First-principles data

A surface Zn atom (bonded to H and 3 O; 1.4 Å below the adsorbate-free surface's top heavy atom) beside intact adsorbed trisilylamine on hydroxyl-terminated wurtzite ZnO(0001) with bridging OH at a surface density of 5.6 nm⁻² (surface coverage 0.92 nm⁻²) was studied in HSE06 ΔSCF on r²SCAN+rVV10 geometries (remark: its lab check passed, but had no case like this; the slab has an unscreened polarization field; the slab's own field lowers the top's lines by roughly 0.2 eV against the substrate's; at best metastable, as a reacted form is lower; a bond of the surface opens), where its Zn 2p3/2 BE shift from the substrate signal equals 0.39 eV.